Calculated properties

- amorphous Al₂O₃ film surface with an areal OH density of 7.2/nm², reaction O-H* + Ru(EtCp)(dmpd) → O-Ru(EtCp)* + Hdmpd (Ru(EtCp)(dmpd) = (2,4-dimethylpentadienyl)(ethylcyclopentadienyl)ruthenium), 1.11 nm² cell, gas at 10 Pa: transition-state theory on rev-vdW-DF2//r²SCAN+rVV10 (remark: not checked against measurements; one patch of a glass that a learned potential made; the slab has a lower form) Arrhenius-form activation energy for release of the gaseous product from the surface at 250 °C 0.94 eV, 250 °C desorption rate constant of the gaseous product, as log10(k/s⁻¹) 11.2
- amorphous SiO2 with 4.1 OH per nm², reaction [C6H4N3]* + Hf(NMe2)4 → NMe2* + [C6H4N3]Hf(NMe2)3 (Hf(NMe2)4 = tetrakis(dimethylamido)hafnium) at a full inhibitor layer of benzotriazole (bound by benzotriazole + OH* → C6H4N3* + H2O; 2.1 per nm²), less one molecule per cell,, 1.45 nm² cell, gas at 10 Pa: transition-state theory on optB88-vdW//r²SCAN+rVV10 (remark: not checked against measurements; one patch of a glass that a learned potential made; the reference layer relaxed to a lower form; the slab has a lower form; with estimated vibrations) Arrhenius-form activation energy for release of the gaseous product from the surface at 250 °C 1.64 eV, 250 °C desorption rate constant of the gaseous product, as log10(k/s⁻¹) 3.8
- amorphous Si₃N₄ film surface with NH₂ and NH site densities of 4.3 and 4.3 nm⁻², respectively, reaction N-H* + Ru(EtCp)(dmpd) → N-Ru(EtCp)* + Hdmpd (Ru(EtCp)(dmpd) = (2,4-dimethylpentadienyl)(ethylcyclopentadienyl)ruthenium) at a full inhibitor layer of acetic acid (bound by AcOH + NH2* → C2H3O2* + NH3; 4.3 per nm²), 1.16 nm² cell, gas at 10 Pa: transition-state theory on rev-vdW-DF2//r²SCAN+rVV10 (remark: not checked against measurements; its edge-sharing tetrahedra may be unusually reactive; one patch of a glass that a learned potential made; the slab has a lower form; with estimated vibrations) Arrhenius-form activation energy for release of the gaseous product from the surface at 250 °C 0.81 eV, 250 °C desorption rate constant of the gaseous product, as log10(k/s⁻¹) 12.2
- HfO₂ (amorphous, 6.7 surface F per nm²), reaction F* + BuSH → SBu* + HF (BuSH = butanethiol), 1.19 nm² cell, gas at 10 Pa: transition-state theory on ωB97M-V//r²SCAN+rVV10 (remark: not checked against measurements; one patch of a glass that a learned potential made; other bonds change too; the slab has a lower form) Arrhenius-form activation energy for release of the gaseous product from the surface at 250 °C 1.08 eV, 250 °C desorption rate constant of the gaseous product, as log10(k/s⁻¹) 5.8